Calculated properties

Formula; Case; Method; Remark; Et − EV (+1/-1, ML WS₂) [eV]; ε(+1/-1) below the CBM of monolayer WS₂ [eV]; Thermodynamic transition level ε(+1/-1) relative to the valence band maximum of amorphous HfO₂ [eV]; (+1/-1) charge transition level below the CBM of amorphous HfO₂ [eV]
interstitial H defect in the near-interface region of an amorphous HfO₂/monolayer WS₂ stack; depth 0.4 Å in 1L-WS₂ (from interface 1), 1 O neighbours at q = +1, 1 Hf neighbours at q = -1; HSE06+D3(BJ); "one site in one model; one charge is only metastable; its depth differs with its charge; this method missed its lab check"; 2.26; -0.19; 3.51; 2.04